compound & space group & case & theory & remark & result \\
\hline
CuSnCaO3 & No. 99 & - & DFT (r2SCAN) & - & density of states within about 0.4 eV of the Fermi level 0.285 states/eV per atom \\
PdSe2 & Pa-3 & - & DFT (LDA) & - & density of states within about 0.4 eV of the Fermi level 0.553 states/eV per atom \\
Mo5B6 & No. 65 & +3% biaxial strain in the (001) plane, other dimensions held & DFT (r2SCAN) & doubtful: the average over energy may be far from the value at the Fermi level itself, and can even change the other way & density of states within about 0.4 eV of the Fermi level 0.399 states/eV per atom \\
CdTe5 & No. 53 & - & revPBE+D3(BJ) & - & density of states within about 0.4 eV of the Fermi level 0.510 states/eV per atom \\
Al5Cu5Ru2 & No. 146 & +1% biaxial strain in the (0001) plane & AM05 & - & density of states within about 0.4 eV of the Fermi level 0.445 states/eV per atom \\
Sc8P3I3 & C2/m & - & DFT-PBE & - & density of states within about 0.4 eV of the Fermi level 0.818 states/eV per atom; shear modulus (Hill average) 24.22 GPa; Young's modulus (Hill average) 62.20 GPa \\
Al3B5N4As4 & No. 8 & - & optB88-vdW & doubtful: the average over energy may be far from the value at the Fermi level itself, and can even change the other way & density of states within about 0.4 eV of the Fermi level 0.134 states/eV per atom \\
ReVMo2S8 & No. 25 & +2.4% biaxial strain in the (010) plane & r2SCAN+D3(BJ) & - & density of states within about 0.4 eV of the Fermi level 0.353 states/eV per atom; energy relative to the unstrained cell 14.63 meV/atom; mean in-plane stress, positive in tension 5.690 GPa \\